First-principles data

- 4H-SiC, doped with 10^18 cm⁻³ Al, grown at 1850 °C with anion share 1: HSE06 defect energies in mass action log10 p (cm^-3) 17.05, base-10 logarithm of the compensating charge per cubic centimeter 12.63, solid solubility as log10(atoms/cm³) 19.88, thermodynamic supersaturation -1.41 eV
- WS2, doped with 10^20.7 cm⁻³ Ta, grown at 1100 °C with anion share 0.8: VASP (PBEsol) log10 p (cm^-3) 20.70, thermodynamic supersaturation -0.230 eV